bare TiN(100), O atom (bonded to C, and to Ti of the surface) of intact adsorbed MeCHO, coverage 0.86 per nm² by PBEsol ΔSCF on r²SCAN+rVV10 geometries (remark: its lab check passed, but had no case like this) -> binding energy E_b of the oxygen 1s level with respect to the Fermi energy after calibration to one experimental line 530.60 eV
bare amorphous InGaZnO4, surface O atom (bonded to Ga, and to W of the adsorbate; 0.2 Å below the adsorbate-free surface's top heavy atom) beside intact adsorbed WF6, coverage 0.86 per nm² by r²SCAN ΔSCF on r²SCAN+rVV10 geometries (remark: its lab check passed, but had no case like this; one small patch, and a learned potential made the glass; partly dissociated, with a bond stretched by over 18%; a bond of the surface opens) -> oxygen 1s ionisation energy referred to the adsorbate-free surface's vacuum level after calibration against a single measured line 537.95 eV, E_B(O 1s) − E_B(substrate O 1s) 1.91 eV, initial-state O 1s chemical shift referenced to the substrate signal 1.54 eV, final-state component of the O 1s CLS (referenced to the substrate line) 0.37 eV
α-cristobalite SiO2(101) with 4.9 single silanols per nm², O atom (in C2HO3Ru; bonded to C; one of 2 alike) of the adsorbed product of the step O-Ru(C5H5)(CO)2* + H2O → O-Ru(OH)(CO)2* + CpH (earlier: RuCpEt(CO)2 binds at O-H and loses Et as C2H6), coverage 0.61 per nm² by r²SCAN ΔSCF on r²SCAN+rVV10 geometries (remark: its lab check passed, but had no case like this; the product may have lower forms) -> oxygen 1s ionisation energy referred to the adsorbate-free surface's vacuum level after calibration against a single measured line 540.05 eV, E_B(O 1s) − E_B(substrate O 1s) 2.08 eV, initial-state O 1s chemical shift referenced to the substrate signal 2.47 eV, final-state component of the O 1s CLS (referenced to the substrate line) -0.39 eV
a-Al2O3 (7.2 OH/nm²), O atom (bonded to H and C, and to Al of the surface) of intact adsorbed EtOH, coverage 0.90 per nm² by r²SCAN ΔSCF on r²SCAN+rVV10 geometries (remark: one small patch, and a learned potential made the glass; the surface is metastable, as it has a lower form) -> oxygen 1s ionisation energy referred to the adsorbate-free surface's vacuum level after calibration against a single measured line 539.71 eV, E_B(O 1s) − E_B(substrate O 1s) 3.68 eV, initial-state O 1s chemical shift referenced to the substrate signal 2.75 eV, final-state component of the O 1s CLS (referenced to the substrate line) 0.93 eV
hydroxylated monoclinic HfO2(-111) surface (2.3 terminal OH/nm², 2.3 bridging OH/nm²), O atom (in C12H15HfO; bonded to H and Hf, and to Hf of the surface; donating an H bond to O) of the adsorbed product of the step O-Hf(MeCp)2(OMe)* + H2O → O-Hf(MeCp)2(OH)* + MeOH (earlier: Hf(MeCp)2Me(OMe) binds at O-H and loses Me as CH4), coverage 0.76 per nm² by r²SCAN ΔSCF on r²SCAN+rVV10 geometries (remark: its lab check passed, but had no case like this; the product may have lower forms) -> oxygen 1s ionisation energy referred to the adsorbate-free surface's vacuum level after calibration against a single measured line 536.95 eV, E_B(O 1s) − E_B(substrate O 1s) 1.74 eV, initial-state O 1s chemical shift referenced to the substrate signal 0.93 eV, final-state component of the O 1s CLS (referenced to the substrate line) 0.81 eV
TiN(111)/orthorhombic Hf0.5Zr0.5O2/TiN(111) stack, mean line of the regular O atoms 3 to 5.5 Å from the metal in the orthorhombic Hf0.5Zr0.5O2 in a stack by PBEsol ΔSCF on r²SCAN geometries (remark: one small model of the interface; the oxide's binding energies are probably too high) -> binding energy of the oxygen 1s core level from the Fermi energy, calibrated using one experimental line 531.63 eV
half-monolayer (2×1) phase of O in triply coordinated sites on Mo(110), O atom (bonded to C, and to 2 Mo of the surface) of intact adsorbed EtCOOH, coverage 0.89 per nm² by RPBE ΔSCF on r²SCAN+rVV10 geometries (remark: its lab check passed, but had no case like this) -> binding energy E_b of the oxygen 1s level with respect to the Fermi energy after calibration to one experimental line 532.78 eV
Ru(0001), with a quarter layer of O in hcp hollows (2×2), surface O atom (bonded to 3 Ru, and to B of the adsorbate; 0.1 Å above the adsorbate-free surface's top heavy atom) beside intact adsorbed BMe3, coverage 0.99 per nm² by RPBE ΔSCF on r²SCAN+rVV10 geometries (remark: its lab check passed, but had no case like this) -> binding energy E_b of the oxygen 1s level with respect to the Fermi energy after calibration to one experimental line 530.70 eV
(OH + H)/Si0.5Ge0.5(100) (Si–OH and Ge–H on each dimer, alternate sides of the row), O atom (in C2H4O2; bonded to C, and to Si of the surface) of reacted acetic acid (inserted into a surface Ge-Si bond), coverage 0.82 per nm² by HSE06 ΔSCF on r²SCAN+rVV10 geometries (remark: one random arrangement of the alloy; other products may be lower) -> oxygen 1s ionisation energy referred to the adsorbate-free surface's vacuum level after calibration against a single measured line 536.23 eV
gaseous pentacarbonyliron (Fe(CO)5), O atom (bonded to C; the higher in binding energy of 2 such; one of 2 alike), isolated molecule by PBEsol ΔSCF on r²SCAN+rVV10 geometries -> E_B(O 1s) (E_vac = 0, calibrated to one experimental line) 540.33 eV, O 1s binding energy shift relative to O bonded to 2 H in gas-phase H2O 0.43 eV
β-Si3N4(0001) with 6.0 F and 6.0 NH per nm², O atom (in C4H12HfO4; bonded to C and Hf; one of 2 alike) of reacted Hf(OMe)4 (turned into C4H12FHfO4 (with F from the slab, on Si)), coverage 0.67 per nm² by r²SCAN ΔSCF on r²SCAN+rVV10 geometries (remark: its lab check passed, but had no case like this; other products may be lower) -> oxygen 1s ionisation energy referred to the adsorbate-free surface's vacuum level after calibration against a single measured line 536.20 eV
m-phase HfO2(010) film between TiN(001) contacts with 3.7 added oxygen atoms per square nanometer, O atom (bonded to 1 Ti at 1.98 Å and 2 Hf at 2.05 to 2.20 Å; 2.0 Å into the monoclinic HfO2(010) from the electrode's outer plane) in a stack by r²SCAN ΔSCF (remark: atoms' shifts narrowly missed their lab check; one small model of the interface; the oxide's binding energies are probably too high) -> binding energy of the oxygen 1s core level from the Fermi energy, calibrated using one experimental line 530.40 eV